DFT results

Compound; Space group; Theory; Result
Al₂GeTe; I-42d; r²SCAN; magnetic moment 0.0 μB/atom
Ca₃Cu₄Sn₄; Immm; RPBE; "adsorption energy of O by RPBE -0.79 eV; adsorption energy of CO by RPBE -0.70 eV; adsorption energy of O less that of CO by RPBE -0.10 eV"
Ca2PN3; Cmce; HSE; "calculated least direct gap 3.93 eV; density 3.39 g/cm³; energy above competing phases -220 meV/atom"
NbW₄; R-3m; r²SCAN; volume 16 Å³/atom